Calculated properties

Calculations on Hg$_2$Zn$_2$Se$_3$Te (Cm) (+1.2% biaxial strain in the (001) plane) with HSE06 yield a calculated band gap of 0.70 eV. With r2SCAN, we obtain for MgCuAl (Imma) (at 5 GPa) a lowest optical phonon at the zone centre (negative if imaginary) of 113.1 cm⁻¹. Calculations on AlGaSe4 (P1) with LDA yield a volume of 24.6 Å³ per atom. With MGGAC, we obtain for TlPbTeI (R3m) a mean electron mass of 0.54 electron masses. Calculations on Sn$_2$TiS$_5$Se (Cm) with r2SCAN+rVV10 yield an energy of formation of -0.84 eV per atom. Calculations on BaPdAsO6 (P312) with SevenNet-0 (machine-learned potential) yield an energy of formation of -1.35 eV per atom. Calculations on Rb$_2$ZrF$_4$Cl$_2$ (C2/m) with PBEsol (remark: doubtful: two programs disagree under PBEsol) yield a hole mass (harmonic mean over directions) of 5.985 m_e. With mBEEF, we obtain for TaRh$_3$ (R$\bar{3}$m) a calculated band gap of 0.00 eV. With EAM (force field), we obtain for PtAl$_4$ (I4/mmm) a volume of 15.8 Å³ per atom. With PBEsol, we obtain for Y$_2$CuZn (P4/mmm) a density of states within about 0.2 eV of the Fermi level of 0.913 states/eV per atom, a mean Fermi velocity of 3.045 10⁵ m/s, a shear modulus (Hill average) of 35.57 GPa, a Young's modulus (Hill average) of 91.60 GPa, an elastic constant C11 of 110.7 GPa and an elastic constant C12 of 53.07 GPa. With PET-MAD-S 1.6 (machine-learned potential), we obtain for InGa$_3$AsSb$_3$ (P3m1) a volume of 28.9 Å³ per atom. With PET-OMAD-S (machine-learned potential), we obtain for BePbSb$_2$ (I$\bar{4}$2d) (+2% biaxial strain in the (100) plane, other dimensions held) an energy relative to the unstrained cell of 6.736 meV/atom and a mean in-plane stress, positive in tension of 1.817 GPa. Calculations on Ti$_2$RuAl$_5$ (Cmmm) with PBEsol yield an elastic Debye temperature of 547.5 K. Calculations on ZrSnS$_2$Se$_2$ (P$\bar{3}$m1) with r2SCAN+rVV10 yield an energy of formation of -1.08 eV per atom. Calculations on CaRuO$_4$ (I4$_1$/a) with MACE-MPA-0 (machine-learned potential) yield a volume of 13.6 Å³ per atom. Calculations on L12 CrNi$_3$ with r2SCAN yield a density of states within about 0.4 eV of the Fermi level of 1.161 states/eV per atom, a spin polarisation near the Fermi level of 63.97 %, a highest zone-centre vibration of the computed cell of 301.9 cm⁻¹ and a largest spin moment on one atom of 2.664 μB. Calculations on Sr$_2$Al$_3$Sn (R$\bar{3}$m) with PBEsol yield a bulk modulus of 50 GPa. With rev-vdW-DF2, we obtain for Sr$_3$Ca$_3$GeS$_8$ (R$\bar{3}$m) a mean electron mass of 0.27 electron masses. Calculations on CdB$_2$GeO$_6$ (R$\bar{3}$) with r2SCAN yield a density of 5.157 g/cm³, a mean distance to the nearest neighbour of 1.524 Å, a lattice constant a of 4.706 Å, a lattice constant c of 15.24 Å and a mean distance from the Cd site to its 6 nearest neighbours of 2.325 Å. With PBE0-1/3, we obtain for Pb$_2$Sn$_2$Se$_2$TeS (Cm) a calculated band gap of 1.42 eV. With PBEsol, we obtain for Y$_2$Rh$_4$AlGa$_3$ (Amm2) (remark: without LO-TO splitting) a top optical phonon of 363 cm⁻¹. Calculations on AlCoRhNi (Pmmm) with HSE06 yield a density of states within about 0.4 eV of the Fermi level of 0.299 states/eV per atom, a spin polarisation near the Fermi level of -36.77 % and a largest spin moment on one atom of 2.123 μB. Calculations on Sc5SbP4 (Immm) with r2SCAN (remark: without LO-TO splitting) yield a top optical phonon of 340 cm⁻¹. Calculations on In$_5$P$_2$As$_3$ (I$\bar{4}$m2) with MACE-MPA-0 (machine-learned potential) yield a bulk modulus of 59 GPa.